Computed values

Zn<sub>3</sub>BeTe<sub>2</sub>S<sub>2</sub> (C2) was studied in DFT-r2SCAN, where its direction-averaged hole mass m<sub>h</sub> (harmonic mean) equals 0.380 m_e, its highest zone-center phonon frequency of the computed cell equals 502.3 cm^-1 and its mixing enthalpy with respect to I-42m BeZn<sub>3</sub>Te<sub>4</sub> and I-42m BeZn<sub>3</sub>S<sub>4</sub> equals 44.70 meV per atom.
Within DFT-HSE06, PbZrSr<sub>2</sub>O<sub>6</sub> (Pm) (remark: doubtful) is found to have a direction-averaged hole mass m<sub>h</sub> (harmonic mean) of 1.849 m_e.
Within DFT-r2SCAN, Ga2AlIn4P7 (Imm2) is found to have a direction-averaged hole mass m<sub>h</sub> (harmonic mean) of 0.238 m_e, a highest zone-center phonon frequency of the computed cell of 432.1 cm^-1 and a mixing enthalpy with respect to Imm2 Ga<sub>2</sub>Al<sub>5</sub>P<sub>7</sub> and Imm2 Ga<sub>2</sub>In<sub>5</sub>P<sub>7</sub> of -1.326 meV per atom.
Ge<sub>4</sub>Sn<sub>2</sub>SeTe<sub>5</sub> (P3m1) was studied in DFT-PBEsol (remark: doubtful), where its direction-averaged hole mass m<sub>h</sub> (harmonic mean) equals 0.409 m_e.
GaScMgO<sub>4</sub> (Imma) was studied in DFT-PBEsol (remark: doubtful), where its direction-averaged hole mass m<sub>h</sub> (harmonic mean) equals 1.093 m_e.
Zn<sub>3</sub>MgTeSe<sub>3</sub> (Pm) was studied in DFT-PBEsol (remark: doubtful), where its direction-averaged hole mass m<sub>h</sub> (harmonic mean) equals 0.471 m_e.
Sn<sub>3</sub>S<sub>3</sub>Se<sub>2</sub>Te (R3) was studied in rVV10 (remark: doubtful: the gap is so narrow that the bands may be inverted), where its direction-averaged hole mass m<sub>h</sub> (harmonic mean) equals 0.585 m_e.
Within DFT-PBEsol, AlGaCaSe<sub>2</sub>S<sub>2</sub> (P2<sub>1</sub>) is found to have a direction-averaged hole mass m<sub>h</sub> (harmonic mean) of 1.213 m_e, a highest zone-center phonon frequency of the computed cell of 441.9 cm^-1 and a mixing enthalpy with respect to Cmcm CaGaAlS<sub>4</sub> and Cmcm CaGaAlSe<sub>4</sub> of 5.341 meV per atom.